Calculated properties

## Co3Ga4 (R-3m, rhombohedral)
DFT-r2SCAN results
length of lattice vector a: 4.006 Å
unit cell dimension c: 19.26 Å
calculated density: 8.481 g/cm3
average nearest-neighbor distance ⟨dNN⟩: 2.409 Å
min. internuclear distance: 2.384 Å

## Hf3ZrCN3 (Pm-3m, cubic), point defect As_{N}, 1 in 12
DFT-r2SCAN results
length of lattice vector a: 4.625 Å
doped-site bond distance d_avg, averaged over the 6 nearest neighbours: 2.480 Å
change in cell volume per atom: 4.266 %

## ordered Ge0.875Si0.125 (P21/m, monoclinic), point defect Al_{Si}, 1 in 4
DFT-r2SCAN results
length of lattice vector a: 9.519 Å
unit-cell edge length b: 3.988 Å
unit cell dimension c: 9.536 Å
doped-site bond distance d_avg, averaged over the 4 nearest neighbours: 2.455 Å
change in cell volume per atom: 0.804 %

## Al3P2Sb (Imm2, orthorhombic)
DFT-r2SCAN results
length of lattice vector a: 4.031 Å
unit-cell edge length b: 12.10 Å
unit cell dimension c: 5.700 Å

## BeLa3AlS7 (P63, hexagonal), point defect Sn_{Al}, 1 in 4
DFT-HSE06 results
length of lattice vector a: 10.17 Å
unit cell dimension c: 6.077 Å
doped-site bond distance d_avg, averaged over the 6 nearest neighbours: 2.628 Å
change in cell volume per atom: 1.466 %

## Pd7Cu4Ga (P-3m1)
DFT-r2SCAN results
length of lattice vector a: 4.268 Å
unit cell dimension c: 10.44 Å
calculated density: 10.78 g/cm3
average nearest-neighbor distance ⟨dNN⟩: 2.510 Å
min. internuclear distance: 2.453 Å

## SrCaSn6 (R-3m)
DFT-r2SCAN results
length of lattice vector a: 6.828 Å
unit cell dimension c: 34.12 Å
calculated density: 6.076 g/cm3
average nearest-neighbor distance ⟨dNN⟩: 3.178 Å
min. internuclear distance: 3.053 Å

## SrZnC2O6 (R-3, rhombohedral), point defect S_{O}, 4.17% S
DFT-HSE06 results
length of lattice vector a: 4.992 Å
unit cell dimension c: 17.03 Å
average nearest-neighbor distance at the doped site: 1.732 Å
change in cell volume per atom: 2.901 %

## Na2CdSTe (P3m1, trigonal)
DFT-r2SCAN results
length of lattice vector a: 4.594 Å
unit cell dimension c: 7.213 Å

## MgCd3Zn2O6 (Pm, monoclinic), point defect In_{Mg}, 1 in 4
DFT-r2SCAN results
length of lattice vector a: 5.888 Å
unit-cell edge length b: 3.389 Å
unit cell dimension c: 8.477 Å
doped-site bond distance d_avg, averaged over the 4 nearest neighbours: 2.094 Å
change in cell volume per atom: 1.359 %

## SnPt2S2Se4 (C2/m, monoclinic), point defect N_{Se} (next to 3 Pt), 1 in 12
r2SCAN+rVV10 results
length of lattice vector a: 12.92 Å
unit-cell edge length b: 3.677 Å
unit cell dimension c: 8.358 Å
doped-site bond distance d_avg, averaged over the 3 nearest neighbours: 2.125 Å
change in cell volume per atom: -2.565 %

## elpasolite-type Rb2NaAlF6, vanadium at the Al position, 1 in 4
DFT-r2SCAN results
length of lattice vector a: 8.303 Å
doped-site bond distance d_avg, averaged over the 6 nearest neighbours: 1.942 Å
change in cell volume per atom: 1.597 %

## ordered HgS0.5Se0.5 (I-42d, tetragonal), point defect Bi_{Se}, 1 in 10
DFT-r2SCAN results
length of lattice vector a: 6.089 Å
unit cell dimension c: 12.12 Å
doped-site bond distance d_avg, averaged over the 4 nearest neighbours: 2.793 Å
change in cell volume per atom: 1.298 %

## Ta2Nb3Ru (Cmmm, orthorhombic)
DFT-r2SCAN results
length of lattice vector a: 4.575 Å
unit-cell edge length b: 13.71 Å
unit cell dimension c: 6.570 Å
calculated density: 11.95 g/cm3
average nearest-neighbor distance ⟨dNN⟩: 2.781 Å
min. internuclear distance: 2.754 Å

## In7P2Sb5 (Cm, monoclinic)
DFT-r2SCAN results
length of lattice vector a: 7.807 Å
unit-cell edge length b: 4.507 Å
unit cell dimension c: 25.92 Å

## Pt9Sn2Sb (P4/mmm)
DFT-PBEsol results
length of lattice vector a: 4.019 Å
unit cell dimension c: 12.02 Å

## TaVFe4 (F-43m, cubic)
DFT-r2SCAN results
length of lattice vector a: 6.778 Å

## ordered In0.5Al0.5As0.5Sb0.5 (R3m, rhombohedral)
DFT-HSE06 results
length of lattice vector a: 4.330 Å
unit cell dimension c: 42.63 Å
calculated density: 4.871 g/cm3
average nearest-neighbor distance ⟨dNN⟩: 2.632 Å
min. internuclear distance: 2.594 Å

## β1-Ni3Si, point defect Re_{Si}, 12.5% Re
DFT-r2SCAN results
length of lattice vector a: 3.481 Å
doped-site bond distance d_avg, averaged over the 12 nearest neighbours: 2.473 Å
change in cell volume per atom: 1.434 %

## BaY4In5 (P4/mmm)
DFT-r2SCAN results
length of lattice vector a: 3.829 Å
unit cell dimension c: 19.47 Å
calculated density: 6.206 g/cm3
average nearest-neighbor distance ⟨dNN⟩: 3.292 Å
min. internuclear distance: 3.233 Å

## TiCu5 (F-43m, cubic)
DFT-r2SCAN results
length of lattice vector a: 6.693 Å
calculated density: 8.099 g/cm3
average nearest-neighbor distance ⟨dNN⟩: 2.498 Å
mean bond length at the Cu site for 6-fold coordination: 2.448 Å

## In2Al3P2Sb3 (Cm)
DFT-r2SCAN results
length of lattice vector a: 7.416 Å
unit-cell edge length b: 4.282 Å
unit cell dimension c: 17.71 Å

## MgTa2O6 (P42/mnm, tetragonal), point defect Re_{Ta}, 1 in 8
DFT-r2SCAN results
length of lattice vector a: 4.712 Å
unit cell dimension c: 9.196 Å
doped-site bond distance d_avg, averaged over the 6 nearest neighbours: 1.969 Å
change in cell volume per atom: -0.481 %

## chalcopyrite AgGaTe2, point defect Li_{Ga}, 1 in 8
DFT-r2SCAN results
length of lattice vector a: 6.290 Å
unit cell dimension c: 12.36 Å
doped-site bond distance d_avg, averaged over the 4 nearest neighbours: 2.697 Å
change in cell volume per atom: -0.332 %

## Nb3Mo (P4/mmm, tetragonal)
DFT-r2SCAN results
length of lattice vector a: 4.607 Å
unit cell dimension c: 3.255 Å
calculated density: 9.006 g/cm3
average nearest-neighbor distance ⟨dNN⟩: 2.820 Å
mean bond length at the Mo site for 8-fold coordination: 2.820 Å

## TiMoS2Se2 (P3m1, trigonal), point defect Br_{S} (next to 3 Ti), 1 in 8
r2SCAN+D3(BJ) results
length of lattice vector a: 3.317 Å
unit cell dimension c: 12.66 Å
doped-site bond distance d_avg, averaged over the 3 nearest neighbours: 2.636 Å
change in cell volume per atom: 1.499 %

## Sc3Ru2Co (C2/m, monoclinic)
DFT-r2SCAN results
length of lattice vector a: 4.477 Å
unit-cell edge length b: 13.40 Å
unit cell dimension c: 3.171 Å

## TiIr4Zn2Ga (P4/mmm, tetragonal), point defect Zr_{Ti}, 1 in 4
DFT-r2SCAN results
length of lattice vector a: 4.285 Å
unit cell dimension c: 6.107 Å
doped-site bond distance d_avg, averaged over the 8 nearest neighbours: 2.703 Å
change in cell volume per atom: 1.424 %

## Nb3Au (Pm-3n)
DFT-r2SCAN results
length of lattice vector a: 5.216 Å
expt.: a = 5.205 Å (A15)

## AgBi2S3F (P21/m)
DFT-r2SCAN results
length of lattice vector a: 7.364 Å
unit-cell edge length b: 3.958 Å
unit cell dimension c: 10.92 Å
calculated density: 6.966 g/cm3
average nearest-neighbor distance ⟨dNN⟩: 2.619 Å
interaxial angle β in the conventional cell: 106.1 deg

## BaNi2Al9 (P6/mmm, hexagonal), point defect Zn_{Ni}, 1 in 4
DFT-r2SCAN results
length of lattice vector a: 7.998 Å
unit cell dimension c: 3.955 Å
doped-site bond distance d_avg, averaged over the 9 nearest neighbours: 2.556 Å
change in cell volume per atom: 2.307 %

## V8W (I4/mmm), Cr substituting for V (14-fold site), 1 in 24
DFT-r2SCAN results
length of lattice vector a: 8.998 Å
unit cell dimension c: 2.995 Å
doped-site bond distance d_avg, averaged over the 14 nearest neighbours: 2.740 Å
change in cell volume per atom: -0.561 %